Calculated properties

According to DFT-PBEsol, Hg2SiSe4 (space group I-42m, tetragonal) (carriers: holes, per-atom: 0.1) has a superconducting temperature with 0.1 holes per atom of 6.2 K, a superconducting temperature by anisotropic theory with 0.1 holes per atom of 6.8 K, an electron-phonon coupling λ with 0.1 holes per atom of 1.24 and a logarithmic mean energy of the phonons that couple with 0.1 holes per atom of 5.7 meV.